DFT results

| Crystal | Space group | Case | Method | Result |
|---|---|---|---|---|
| HoAgTe2 | P-421m | - | r2SCAN+rVV10 | ΔEf -1.1 eV atom⁻¹ |
| AlZnAsS | #160 | (11-20) facet | DFT (r2SCAN) | specific surface energy 0.7 J/m2 |
| GdS2H | #166 | - | r2SCAN+rVV10 | magnetization M 0.0 μ_B/atom |
| Ta4BTe8 | #55 | H in an interstitial position | r2SCAN+rVV10 | E_bind (single H interstitial) -0.26 eV; ΔV on adding one H atom -0.4 Å3; Δμ_tot of the cell upon incorporation of a single H atom 0.00 Bohr magnetons |